formula  symmetry  system  method  remark  result
NiAs-type AlP  P63/mmc  Na substituting for Al, 1 in 24  HSEsol  doubtful  density of states N(E) averaged over approximately E_F ± 0.4 eV 0.196 states/eV per atom
Ti3Zn2N  No. 213  neutral Va_Zn, 24-atom cell, from the pure elements  DFT-PBEsol  -  formation enthalpy 2.40 eV
EuRhAl4Si2  No. 123  -  DFT-HSE06  -  density of states N(E) averaged over approximately E_F ± 0.4 eV 0.196 states/eV per atom; spin polarisation near the Fermi level 5.82 %; largest atomic spin magnetic moment 6.918 μ_B
Cd3HgZn4S8  No. 6  neutral F_i, 32-atom cell, from the pure elements  PBEsol+D3  -  formation enthalpy -1.62 eV
gittinsite (CaZrSi2O7)  -  Ge_Si, 1 in 6  DFT-HSE06  -  unit-cell edge length a 6.880 Å; lattice parameter b 8.726 Å; cell length c 4.713 Å; mean dopant-site bond length (CN = 4) 1.741 Å; lattice volume change on a per-atom basis 1.369 %
NbMoS3Se  No. 8  P_Se (next to 3 Mo), 1 in 6  DFT (LDA)  -  density of states N(E) averaged over approximately E_F ± 0.4 eV 0.455 states/eV per atom; total spin moment m_s of the cell 0.000 μ_B; largest atomic spin magnetic moment 0.000 μ_B
NbNiGe(100) surface  No. 62  12.5 Å film  DFT-r2SCAN  -  surface energy σ 2.72 J m-2
TaNiTe2  Pmna  sheet, 1 layer  r2SCAN+rVV10  -  ΔE_f -0.34 eV per atom